Simulation summary

Crystal	Space group	Functional	Fluorine 2p occupation number per atom	Occupied F 2p band center relative to the valence band maximum [eV]
C7H4Cl4FGaO	P21/m	r²SCAN+rVV10	5.3	-5.26